Simulation summary

r2SCAN with a full core hole predicts that an O atom (neighbours In at 2.11 Å (which has 5 O), In at 2.12 Å (6 O), In at 2.21 Å (6 O), In at 2.45 Å (6 O)) in amorphous In-Ga-O with In:Ga = 3:1 (no defects, quench #2, broadening = 1 eV, energy calibrated to expt. ZnO peak) (remark: not checked against measurements; a learned potential made the glass) has a peak cross-section of the O K-edge absorption (1st of 2 peaks) of 1.28 Mb and a peak cross-section of the O K-edge absorption (2nd of 2 peaks) of 1.00 Mb. LAK with a full core hole on r2SCAN geometries predicts that an O atom (neighbours Ga at 1.87 Å (which has 4 O), Ga at 1.87 Å (4 O), Ga at 1.88 Å (4 O)) in amorphous In-Ga-Zn-O (In:Ga:Zn = 1:3:2) (no defects, quench #4, broadening = 1 eV, energy calibrated to expt. ZnO peak) (remark: not checked against measurements; a learned potential made the glass) has a peak cross-section of the O K-edge absorption (1st of 2 peaks) of 1.31 Mb and a peak cross-section of the O K-edge absorption (2nd of 2 peaks) of 1.14 Mb.